| formula | symmetry | case | theory | E_vac − E_CBM [eV] |
|---|---|---|---|---|
| La4N2O3 | C2/m | (010) surface, 7.3 Å film | DFT (PBEsol) | 1.60 |
| Cd1 Pb5 S6 | C2/m | (010)-oriented surface, film thickness 12.3 Å | HISS | 3.07 |
| Cd1 Mg1 Se2 | Cm | (010)-oriented surface, film thickness 4.3 Å | DFT (PBEsol) | 3.65 |
| NaAlSe2 | C2/c | (010) surface, 8.8 Å film | DFT (r2SCAN) | 2.69 |
| Cu2 Mo1 Se4 | - | two-dimensional (2D) nanosheet | DFT (PBEsol) | 4.26 |
| Na2LiRhH6 | Fm-3m | (110) surface, 5.1 Å film | WC | 1.96 |
| PuOBr (plutonium oxybromide) | P4/nmm | (100)-oriented surface, film thickness 10.1 Å | DFT (r2SCAN) | 2.79 |
| F1 I1 Pb1 | P4/nmm | two-dimensional (2D) nanosheet, 2-layer slab | r2SCAN+rVV10 | 4.26 |